DFT results

Compound & System & Functional & Remark & Result \\
\hline
α-cristobalite SiO2(101) with 4.9 single silanols per nm² & O atom (bonded to O and Si of the surface) of reacted atomic O (turned into HO2 (with OH from the slab, on Si)), coverage 0.61 per nm² & r²SCAN ΔSCF on r²SCAN+rVV10 geometries & its lab check passed, but had no case like this; other products may be lower; less sure, as electrons probably drifted into a level that the hole pulls down & E$_{B}$(O 1s) (adsorbate-free surface E$_{vac}$ = 0, calibrated to one experimental line) 539.23 eV; O 1s binding energy shift relative to the substrate peak 1.26 eV; O 1s XPS shift due to final-state effects, measured from the substrate's own peak 0.04 eV \\
0.25 ML O(hcp)/Ru(0001)-(2×2) & surface O atom (bonded to 3 Ru, and to Mo of the adsorbate; level with the adsorbate-free surface's top heavy atom) beside intact adsorbed MoCl5, adsorption density 0.99 nm⁻² & RPBE ΔSCF on r²SCAN+rVV10 geometries & its lab check passed, but had no case like this; at best metastable, as a reacted form is lower & O 1s BE (vs. E$_{F}$, one-point calibration to experiment) 530.93 eV \\
adsorbate-free Pt(111) & O atom (in MoO2; bonded to Mo; one of 2 alike) of the adsorbed product of the step MoO2Cl* → MoO2* + Cl* (earlier: MoO2Cl2 dissociates at its bond to Cl), adsorption density 0.94 nm⁻² & PBEsol ΔSCF on r²SCAN+rVV10 geometries & its lab check passed, but had no case like this; the program warned about the relaxation's electronic state; the product may have lower forms & O 1s BE (vs. E$_{F}$, one-point calibration to experiment) 529.24 eV \\
(0001)-oriented α-Al$_{2}$O$_{3}$ with its surface hydroxylated to 15.3 bridging OH per nm² & surface O atom (bonded to H and Al, and to Sn of the adsorbate; donating an H bond to O; 0.7 Å above the adsorbate-free surface's top heavy atom) beside intact adsorbed SnF4, adsorption density 0.73 nm⁻² & HSE06 ΔSCF on r²SCAN+rVV10 geometries & its lab check passed, but had no case like this; at best metastable, as a reacted form is lower; a bond of the surface opens & E$_{B}$(O 1s) (adsorbate-free surface E$_{vac}$ = 0, calibrated to one experimental line) 535.87 eV; O 1s binding energy shift relative to the substrate peak 1.71 eV \\
adsorbate-free Mo(110) & O atom (bonded to C, and to 2 Mo of the surface) of intact adsorbed hexafluoroacetylacetone (enol), adsorption density 0.89 nm⁻² & RPBE ΔSCF on r²SCAN+rVV10 geometries & its lab check passed, but had no case like this & O 1s BE (vs. E$_{F}$, one-point calibration to experiment) 531.40 eV \\
hydroxylated anatase TiO$_{2}$(001) at a terminal OH coverage of 4.7 nm⁻² & surface O atom (bonded to H and Ti, and to Ti of the adsorbate; 0.5 Å above the adsorbate-free surface's top heavy atom) beside the adsorbed product of the step O-TiCl3* + H2O → O-TiCl2(OH)* + HCl (earlier: TiCl4 binds at O-H and loses Cl as HCl), adsorption density 0.78 nm⁻² & r²SCAN ΔSCF on r²SCAN+rVV10 geometries & its lab check passed, but had no case like this; the real surface's full reconstruction is left out; the product may have lower forms & E$_{B}$(O 1s) (adsorbate-free surface E$_{vac}$ = 0, calibrated to one experimental line) 537.63 eV; O 1s binding energy shift relative to the substrate peak 1.97 eV; initial-state component of the O 1s binding energy shift with respect to the substrate line 0.59 eV; O 1s XPS shift due to final-state effects, measured from the substrate's own peak 1.38 eV \\
TiN(001)–monoclinic ZrO$_{2}$(010)–TiN(001) sandwich structure & O atom (bonded to 3 Zr at 2.13 to 2.35 Å and 1 Ti at 2.15 Å; 2.2 Å into the monoclinic ZrO2(010) from the electrode's outer plane) in a stack & PBEsol ΔSCF on r²SCAN geometries & atoms' shifts narrowly missed their lab check; one small model of the interface; the stack has a lower, rebuilt form; the stack's own moments are left out; the oxide's binding energies are probably too high & O 1s BE (vs. E$_{F}$, calibrated to one measured line) 531.23 eV \\
(2×1)-reconstructed Si(100) surface with each dimer atom capped by one H & O atom (in C10H14IrO4; bonded to C and Ir; one of 4 alike) of the adsorbed product of the step Si-H* + Ir(acac)3 → Si-Ir(acac)2* + Hacac, adsorption density 0.85 nm⁻² & r²SCAN ΔSCF on r²SCAN+rVV10 geometries & its lab check passed, but had no case like this; the product may have lower forms; less sure, as electrons probably drifted into a level that the hole pulls down & E$_{B}$(O 1s) (adsorbate-free surface E$_{vac}$ = 0, calibrated to one experimental line) 536.86 eV \\
OH-covered 4H-SiC (0001) face (one OH per topmost silicon atom) & surface O atom (bonded to H and Si, and to Hf of the adsorbate; donating an H bond to O; level with the adsorbate-free surface's top heavy atom; one of 2 alike) beside the adsorbed product of the step O-H* + Hf(NMe2)4 → O-Hf(NMe2)3* + HNMe2, adsorption density 1.02 nm⁻² & PBEsol ΔSCF on r²SCAN+rVV10 geometries & its lab check passed, but had no case like this; an idealized termination; the product may have lower forms & E$_{B}$(O 1s) (adsorbate-free surface E$_{vac}$ = 0, calibrated to one experimental line) 537.14 eV \\
bare monoclinic HfO2(-111) & surface O atom (bonded to H and 2 Hf; 0.1 Å above the adsorbate-free surface's top heavy atom) beside reacted H2O2 (split into HO2 (on Hf) and H (on O)), coverage 0.76 per nm² & PBEsol ΔSCF on r²SCAN+rVV10 geometries & its lab check passed, but had no case like this; other products may be lower & E$_{B}$(O 1s) (adsorbate-free surface E$_{vac}$ = 0, calibrated to one experimental line) 537.21 eV; O 1s binding energy shift relative to the substrate peak 1.56 eV \\
pristine surface of amorphous InGaZnO$_{4}$ & O atom (in C2H5O; bonded to C, and to 2 Zn of the surface) of reacted Si(OEt)4 (split into C6H15O3Si (on O and Zn) and C2H5O (on Zn)), adsorption density 0.86 nm⁻² & r²SCAN ΔSCF on r²SCAN+rVV10 geometries & its lab check passed, but had no case like this; one small patch, and a learned potential made the glass; other products may be lower & E$_{B}$(O 1s) (adsorbate-free surface E$_{vac}$ = 0, calibrated to one experimental line) 536.99 eV; O 1s binding energy shift relative to the substrate peak 0.95 eV; initial-state component of the O 1s binding energy shift with respect to the substrate line 0.13 eV; O 1s XPS shift due to final-state effects, measured from the substrate's own peak 0.82 eV \\
clean Si-Co-Si trilayer-terminated CoSi$_{2}$(111) & O atom (bonded to C, and to Si of the surface) of intact adsorbed acetone, adsorption density 0.91 nm⁻² & r²SCAN ΔSCF on r²SCAN+rVV10 geometries & its lab check passed, but had no case like this; a bond of the surface opens & O 1s BE (vs. E$_{F}$, one-point calibration to experiment) 530.61 eV \\
bare RuAl(110) & O atom (bonded to C, and to Al and Ru of the surface) of intact adsorbed CF3COOH, coverage 1.00 per nm² & PBEsol ΔSCF on r²SCAN+rVV10 geometries & its lab check passed, but had no case like this & O 1s BE (vs. E$_{F}$, one-point calibration to experiment) 531.56 eV \\
(2×2)-O_fcc/Ir(111) at θ_O = 0.25 & O atom (bonded to H and C, and to Ir of the surface) of intact adsorbed hexafluoroacetylacetone (enol), adsorption density 0.98 nm⁻² & RPBE ΔSCF on r²SCAN+rVV10 geometries & its lab check passed, but had no case like this; a bond of the surface opens & O 1s BE (vs. E$_{F}$, one-point calibration to experiment) 532.63 eV \\
hydroxylated MgO(111) (13.1 bridging OH/nm²) & surface O atom (bonded to H, and to Si of the adsorbate; donating an H bond to O; 0.8 Å above the adsorbate-free surface's top heavy atom) beside intact adsorbed SiCl4, adsorption density 1.09 nm⁻² & PBEsol ΔSCF on r²SCAN+rVV10 geometries & its lab check passed, but had no case like this; a bond of the surface opens & E$_{B}$(O 1s) (adsorbate-free surface E$_{vac}$ = 0, calibrated to one experimental line) 535.29 eV; O 1s binding energy shift relative to the substrate peak 2.93 eV \\
(100) surface of Si$_{0.5}$Ge$_{0.5}$ with each dimer capped by OH at silicon and H at germanium, the groups alternating sides along the row & O atom (in OH; bonded to H, and to Si of the surface) of reacted H2O2 (split into O (on Si), OH (on Si) and H2O (with OH from the slab, with no bond to the surface)), adsorption density 0.82 nm⁻² & r²SCAN ΔSCF on r²SCAN+rVV10 geometries & one random arrangement of the alloy; other products may be lower & E$_{B}$(O 1s) (adsorbate-free surface E$_{vac}$ = 0, calibrated to one experimental line) 536.63 eV \\
TiN(001)/m-HfO$_{2}$(010)/TiN(001) (+7.5 O/nm²) & O atom (bonded to 1 Ti at 1.95 Å and 2 Hf at 2.13 to 2.17 Å; 1.6 Å from the defect's centre; 1.9 Å into the monoclinic HfO2(010) from the electrode's outer plane) at an O vacancy (2.1 Å into the monoclinic HfO2(010) from the electrode's outer plane) in a stack & r²SCAN ΔSCF & atoms' shifts narrowly missed their lab check; one small model of the interface; includes a wider rearrangement of the stack; the oxide's binding energies are probably too high & O 1s BE (vs. E$_{F}$, calibrated to one measured line) 530.54 eV \\
clean TiN(100) & O atom (bonded to 2 H, and to Ti of the surface) of intact adsorbed H2O, adsorption density 0.86 nm⁻² & r²SCAN ΔSCF on r²SCAN+rVV10 geometries & its lab check passed, but had no case like this & O 1s BE (vs. E$_{F}$, one-point calibration to experiment) 534.26 eV \\
hydroxylated monoclinic ZrO2(-111), with 4.5 bridging OH per nm² & surface O atom (bonded to 3 Zr, and to Zr of the adsorbate; 0.9 Å below the adsorbate-free surface's top heavy atom) beside the adsorbed product of the step O-H* + Zr(NEtMe)4 → O-Zr(NEtMe)3* + HNEtMe, coverage 0.75 per nm² & r²SCAN ΔSCF on r²SCAN+rVV10 geometries & its lab check passed, but had no case like this; the product may have lower forms & E$_{B}$(O 1s) (adsorbate-free surface E$_{vac}$ = 0, calibrated to one experimental line) 534.50 eV; O 1s binding energy shift relative to the substrate peak -0.17 eV; initial-state component of the O 1s binding energy shift with respect to the substrate line -0.08 eV; O 1s XPS shift due to final-state effects, measured from the substrate's own peak -0.09 eV \\
TiN(111)–orthorhombic Hf$_{0.5}$Zr$_{0.5}$O$_{2}$–TiN(111) sandwich structure with its oxygen content raised by 5.6 atoms/nm² & O atom (bonded to 2 Ti at 2.02 to 2.19 Å and 2 Zr at 2.14 to 2.23 Å; 1.6 Å into the orthorhombic Hf0.5Zr0.5O2 from the electrode's outer plane that the polarization points away from) in a stack & r²SCAN ΔSCF & atoms' shifts narrowly missed their lab check; one small model of the interface; the oxide has a head-to-head domain wall; the oxide's binding energies are probably too high & O 1s BE (vs. E$_{F}$, calibrated to one measured line) 530.63 eV \\
non-crystalline Si$_{3}$N$_{4}$ functionalized with NH$_{2}$ at 4.3 groups/nm² and NH at 4.3 groups/nm² & O atom (in CH3O3S; bonded to S, and to Si of the surface) of reacted MeSO3H (split into CH3O3S (on Si) and H (on N)), adsorption density 0.86 nm⁻² & HSE06 ΔSCF on r²SCAN+rVV10 geometries & its lab check passed, but had no case like this; one small patch, and a learned potential made the glass; the surface is metastable, as it has a lower form; other products may be lower & E$_{B}$(O 1s) (adsorbate-free surface E$_{vac}$ = 0, calibrated to one experimental line) 537.39 eV \\
adsorbate-free Rh(111) & O atom (in C2CoNO3; bonded to C; one of 2 alike) of reacted Co(CO)3(NO) (split into C2CoNO3 (on Rh) and CO (on Rh)), adsorption density 1.01 nm⁻² & r²SCAN ΔSCF on r²SCAN+rVV10 geometries & its lab check passed, but had no case like this; other products may be lower & O 1s BE (vs. E$_{F}$, one-point calibration to experiment) 531.12 eV \\
gaseous triisopropoxooxovanadium (VO(OiPr)3) & O atom (bonded to V), isolated molecule & HSE06 ΔSCF on r²SCAN+rVV10 geometries & its lab check passed, but lacked some of these elements & O 1s ionization potential (IP, relative to vacuum, aligned to one experimental line) 536.54 eV; O 1s core-level shift with respect to O bound to 2 H atoms in gaseous H$_{2}$O -3.36 eV \\
a-Ta$_{2}$O$_{5}$ between two TiN(001) contacts & O atom (bonded to 1 Ta at 1.85 Å and 1 Ti at 1.93 Å with an angle of 107°; 2.0 Å into the amorphous Ta2O5 from the electrode's outer plane) in a stack & r²SCAN ΔSCF & atoms' shifts narrowly missed their lab check; one small model of the interface; the oxide's binding energies are probably too high & O 1s BE (vs. E$_{F}$, calibrated to one measured line) 530.03 eV \\
gaseous formaldehyde (HCHO) & O atom (bonded to C), isolated molecule & HSE06 ΔSCF on r²SCAN+rVV10 geometries & - & O 1s ionization potential (IP, relative to vacuum, aligned to one experimental line) 539.43 eV; O 1s core-level shift with respect to O bound to 2 H atoms in gaseous H$_{2}$O -0.47 eV \\
fluorinated bixbyite Y2O3(111), with 9.3 F per nm² & surface O atom (bonded to 4 Y; 1.9 Å below the surface's top heavy atom; one of 14 alike) & PBEsol ΔSCF on r²SCAN+rVV10 geometries & its lab check passed, but had no case like this; one of several forms of this termination & O 1s ionization potential (IP, relative to vacuum, aligned to one experimental line) 534.39 eV; O 1s binding energy shift relative to the substrate peak 0.25 eV \\
Si(111)–SiO$_{2}$ interface model 2 & mean line of the regular O atoms inside the amorphous SiO2 in a stack & HSE06 ΔSCF & one small model of the interface & depth of the O 1s core level below the Si valence band maximum, calibrated using one measured XPS peak 532.17 eV \\
adsorbate-free Co(0001) & O atom (bonded to H and C, and to Co of the surface) of intact adsorbed MeOH, adsorption density 1.19 nm⁻² & PBEsol ΔSCF on r²SCAN+rVV10 geometries & - & O 1s BE (vs. E$_{F}$, one-point calibration to experiment) 533.12 eV \\
amorphous HfO2 on amorphous InGaZn4O7 & mean line of the regular O atoms inside the amorphous HfO2 in a stack & r²SCAN ΔSCF on HSE06 geometries & one small model of the interface; includes this model's interface dipole & O 1s binding energy relative to the valence band maximum of amorphous InGaZn$_{4}$O$_{7}$, calibrated to one measured peak 528.18 eV \\
TiSi$_{2}$(001) (Strukturbericht C54, clean surface) & O atom (bonded to H and C, and to Ti of the surface) of intact adsorbed acetic acid, adsorption density 0.64 nm⁻² & PBEsol ΔSCF on r²SCAN+rVV10 geometries & its lab check passed, but had no case like this; the thin slab distorts; the surface is metastable, as it has a lower form & O 1s BE (vs. E$_{F}$, one-point calibration to experiment) 533.88 eV \\
gaseous trifluoroacetylacetone (enol) (Htfac) & O atom (bonded to H and C; donating an H bond to O), isolated gas-phase molecule & r²SCAN ΔSCF on r²SCAN+rVV10 geometries & - & O 1s ionization potential (IP, relative to vacuum, aligned to one experimental line) 539.59 eV; O 1s core-level shift with respect to O bound to 2 H atoms in gaseous H$_{2}$O -0.31 eV; initial-state contribution to the O 1s core-level shift relative to O bonded to 2 H in gas-phase H$_{2}$O 1.50 eV; screening term in ΔE$_{B}$(O 1s) relative to O bound to 2 H in H$_{2}$O(g) -1.81 eV \\